DFT results

S₃Te₂Zn₅ in R3m | PET-OMAD-S (machine-learned potential) | volume: 23 Å³ per atom